First-principles data

We ran HSE06 on a (100) slab of YRuO3 (Pnma, #62) (11.6 Å thin film) and found that its largest spin moment on one atom is 0.687 μB.

When neutral antisite Mn on the Se sublattice (MnSe) in MnNiSe2O8 (P-3m1, #164) (36-atom host supercell) is calculated with r²SCAN+rVV10 (remark: not the ground state; doubtful: the run may have ended in a false, metastable or unconverged electronic or spin state), the calculated widest gap near the Fermi level is 1.264 eV and the calculated gap between filled and empty levels is 0.000 eV.